Calculated properties

formula & space group & system & method & result \\
\hline
InGaAl2P3N & Pm & - & PBE & density ρ 3.688 g/cm3; mean NN distance 2.185 Å; length of lattice vector a 6.558 Å; unit cell dimension b 3.828 Å; length of lattice vector c 6.583 Å; β angle of the conventional unit cell 109.8 ° \\
rhodium trifluoride (RhF3) & R-3c, rhombohedral & neutral V_F center, 32-atom simulation cell & PBE & M_tot per cell 1.001 μ_B; maximum site-projected spin moment 0.363 μ_B \\
Al & - & (110) film, about 10 Å thick, with Cu for the outermost Al & PBEsol & density of states within about 0.2 eV of the Fermi energy 0.327 states/eV per atom \\
Co & - & (0001) film, about 14 Å thick & PBE & density of states within about 0.2 eV of the Fermi energy 0.907 states/eV per atom; spin polarisation near the Fermi level -66.43 %; maximum site-projected spin moment 1.745 μ_B \\